Calculations on a surface Ga atom (bonded to 3 N, and to O of the adsorbate; 0.1 Å above the adsorbate-free surface's top heavy atom) beside reacted EtOH (split into C2H5O (on Ga) and H (on N)) on clean (10-10) surface of GaN (coverage 1.01 per nm²) with r2SCAN ΔSCF on r2SCAN+rVV10 geometries (remark: its lab check passed, but had no case like this; its calibration, in a metal, may not carry over; other products may be lower) yield a Ga 2p3/2 binding energy (referenced to the vacuum level of the adsorbate-free surface, calibrated to one measured line) of 1121.74 eV.
Calculations on a surface Ga atom (bonded to 4 O, and to O of the adsorbate; 2.3 Å below the adsorbate-free surface's top heavy atom) beside intact adsorbed iPrOH on amorphous InGaZnO4 with 6.9 OH per nm² (coverage 0.86 per nm²) with r2SCAN ΔSCF on r2SCAN+rVV10 geometries (remark: its lab check passed, but had no case like this; one small patch, and a learned potential made the glass; the surface is metastable, as it has a lower form; its calibration, in a metal, may not carry over) yield a Ga 2p3/2 binding energy (referenced to the vacuum level of the adsorbate-free surface, calibrated to one measured line) of 1122.25 eV.